crystal & case & functional & Wiberg bond order of the Pb–F bond & Wiberg bond index (WBI) between Pb and the hydroxo ligand & Wiberg bond index (WBI) of the Pb–water bond \\
\hline
aqueous [PbF(OH)(H2O)2] & seesaw, singlet & ωB97M-V/SMD//B3LYP-D4 with no outer waters & 0.42 & 0.56 & 0.17 \\